First-principles data

1. bare Si0.5Ge0.5(100), with buckled dimers (p(2×2)), surface Ge atom (bonded to 2 Ge and Si, and to C of the adsorbate; 0.4 Å below the adsorbate-free surface's top heavy atom) beside reacted InMe3 (split into CH3In (on Ge and Si), CH3 (on Ge) and CH3 (on Si)), coverage 0.82 per nm²: r²SCAN on r²SCAN+rVV10 geometries (remark: one random arrangement of the alloy; other products may be lower) Bader charge of Ge (ground state) 0.35 e, Bader charge of Ge (with the core hole, counting its charge) -0.07 e
2. bare Ge(100) in the p(2×2) buckled-dimer reconstruction, surface Ge atom (bonded to 3 Ge, and to Zr of the adsorbate; 0.3 Å below the adsorbate-free surface's top heavy atom) beside intact adsorbed ZrCl4, coverage 0.78 × 10¹⁴ cm⁻²: r²SCAN on r²SCAN+rVV10 geometries Bader charge of Ge (ground state) -0.17 e, Bader charge of Ge (with the core hole, counting its charge) -0.46 e
3. silanol-terminated SiO2 (α-cristobalite, (101) face) with 4.9 single ≡Si–OH sites per nm², Ge atom (in C10H28GeO2SbSi2; bonded to 2 O and Sb, and to O of the surface) of the adsorbed product of the step O-Ge(OEt)3* + Sb(SiMe3)3 → O-Ge(OEt)2(Sb(SiMe3)2)* + SiMe3(OEt) (earlier: Ge(OEt)4 binds at O-H and loses OEt as EtOH), coverage 0.61 × 10¹⁴ cm⁻²: r²SCAN on r²SCAN+rVV10 geometries (remark: the product may have lower forms) Bader charge of Ge (ground state) 1.70 e